a parallel bilayer of GaS in AbbA AbbA stacking, under a vertical pressure of 4 GPa, sites lettered from the bottom, anions in capitals
functional: HSE06-D3(BJ) on r²SCAN+rVV10 geometries
remark: not checked against measurements; sensitive to the layer spacing, which this method didn't relax
energy (enthalpy) relative to AbbA BccB stacking: 252.54 meV per unit cell